Calculated properties

HISS run on Si dangling bond (backed by three O) with P in place of the Si near the interface of nitrided SiO2 on Si(001), within non-crystalline SiO2, 5.9 Å from interface no. 1 (remark: one site in one model; shallow levels aren't counted) finished: stable charge across the gap of Si = 0.00 e